We ran DFT (r2SCAN) on Zr4GaC3 [P63/mmc, no. 194] and found that its root mean square Fermi velocity is 5.67 10⁵ m/s, its plasma frequency for light polarized along a is 3.73 eV, its Drude plasma frequency for E ∥ b is 3.73 eV and its c-axis plasma energy ħω_p is 1.17 eV. We ran DFT (r2SCAN) on Ba5SiI4 [I4/m] and found that its root mean square Fermi velocity is 5.30 10⁵ m/s, its plasma frequency for light polarized along a is 2.54 eV, its Drude plasma frequency for E ∥ b is 2.54 eV and its c-axis plasma energy ħω_p is 3.13 eV. When Hf4N3 [C2/m, no. 12] is calculated with DFT (r2SCAN), the root mean square Fermi velocity is 4.95 10⁵ m/s, the plasma frequency for light polarized along a is 3.44 eV, the Drude plasma frequency for E ∥ b is 4.30 eV and the c-axis plasma energy ħω_p is 4.42 eV. When AcPd2Si2 [C2/c, no. 15] is calculated with DFT (r2SCAN), the root mean square Fermi velocity is 4.75 10⁵ m/s and the intermediate-to-minimum plasma frequency ratio is 1.6. When Sr2Zn3Ge [Pmm2] is calculated with DFT (r2SCAN), the root mean square Fermi velocity is 5.72 10⁵ m/s, the plasma frequency for light polarized along a is 4.15 eV, the Drude plasma frequency for E ∥ b is 3.71 eV and the c-axis plasma energy ħω_p is 4.25 eV. When Y4CN [C2/m, no. 12] is calculated with DFT (r2SCAN), the root mean square Fermi velocity is 3.51 10⁵ m/s, the plasma frequency for light polarized along a is 1.60 eV, the Drude plasma frequency for E ∥ b is 3.22 eV and the c-axis plasma energy ħω_p is 3.22 eV. When Zr2AlSi2 [Immm] is calculated with DFT (r2SCAN), the root mean square Fermi velocity is 5.30 10⁵ m/s, the plasma frequency for light polarized along a is 3.56 eV, the Drude plasma frequency for E ∥ b is 4.68 eV and the c-axis plasma energy ħω_p is 4.35 eV. When ScZrBi [I4/mmm, no. 139] is calculated with DFT (r2SCAN), the root mean square Fermi velocity is 3.10 10⁵ m/s, the plasma frequency for light polarized along a is 3.67 eV, the Drude plasma frequency for E ∥ b is 3.67 eV and the c-axis plasma energy ħω_p is 2.44 eV. When Pt2Ge3 [Pnma, no. 62] is calculated with DFT (r2SCAN), the root mean square Fermi velocity is 6.80 10⁵ m/s, the plasma frequency for light polarized along a is 2.04 eV, the Drude plasma frequency for E ∥ b is 4.89 eV and the c-axis plasma energy ħω_p is 4.02 eV. We ran DFT (r2SCAN) on CaPtCd2 [Pnma, no. 62] and found that its root mean square Fermi velocity is 5.26 10⁵ m/s, its plasma frequency for light polarized along a is 3.57 eV, its Drude plasma frequency for E ∥ b is 4.39 eV and its c-axis plasma energy ħω_p is 3.64 eV. When Ti2ZnN [Cmcm, no. 63] is calculated with DFT (r2SCAN), the root mean square Fermi velocity is 2.87 10⁵ m/s, the plasma frequency for light polarized along a is 3.71 eV, the Drude plasma frequency for E ∥ b is 2.42 eV and the c-axis plasma energy ħω_p is 2.62 eV. We ran DFT (r2SCAN) on Ti2Ag [I4/mmm] and found that its root mean square Fermi velocity is 4.43 10⁵ m/s, its plasma frequency for light polarized along a is 3.69 eV, its Drude plasma frequency for E ∥ b is 3.69 eV and its c-axis plasma energy ħω_p is 4.49 eV.